DFT results

Experiment gives BaZrO3 (Pm-3m) a band gap of 5.3 eV (cubic perovskite). Within LDA, cubic barium zirconium oxide is found to have a calculated band gap of 3.17 eV.

Na2V3S6Te (P-62m, #189) (under +1.12% shear between [0001] and [1-100]) was studied in LDA, where its calculated band gap equals 0.00 eV.

Within HSE03, TiSn2SSe5 (P3m1, #156) (-1.5% [11-20] uniaxial strain) is found to have a calculated band gap of 0.41 eV.

ordered In0.2Ga0.8P0.6As0.4 (R3m, #160) (+2% biaxial strain parallel to (10-10), zero out-of-plane strain) was studied in PBEsol, where its calculated band gap equals 0.37 eV.